First-principles data

We ran r²SCAN+rVV10 on cation-codoped polar orthorhombic ZrO2 containing La (3.12% of cation sites) and V (3.12% of cation sites) (fully relaxed, single Zr30LaVO64 SQS) (remark: not checked against measurements) and found that its mean electronic dielectric constant is 5.13.